Calculated properties

Boltzmann equation in the hybrid HSE06 predicts that FePtSb6 in C2/m (temperature: 300, grain: 50) has an average fractional linewidth Γ/ω at T = 300 K from the HSE06 phonon BTE of 0.31 % and a wave-like tunneling fraction of κL at 300 K from the Boltzmann transport equation with HSE06 of 0.49 %.